caesium lead bromide in Cmcm was studied in DFT-HSE06, where its longest Pb bond length in the first coordination shell equals 3.075 Å. Pb₆S₂SeTe₃ in Pmmm (biaxial ε∥ = -1.5%, (001) plane) was studied in DFT-HSE06, where its longest Pb bond length in the first coordination shell equals 3.212 Å and its out-of-plane strain ε⊥ for the (001) orientation equals 1.020 %. Within DFT-HSE06, Pb₃ZnSSe₃ in Amm2 (under 2 GPa) is found to have a longest Pb bond length in the first coordination shell of 3.204 Å and a volume change of -5.490 %. plumbic oxide in Pnma (uniaxial strain ∥ [010]: +1%) was studied in DFT-r2SCAN, where its longest Pb bond length in the first coordination shell equals 2.329 Å and its average Poisson strain equals -0.351 %. Within DFT-r2SCAN, Pb₄Cd₂Te₅Se in C2/m (biaxial ε∥ = -1%, (001) plane) is found to have a longest Pb bond length in the first coordination shell of 3.334 Å and an out-of-plane strain ε⊥ for the (001) orientation of 1.022 %.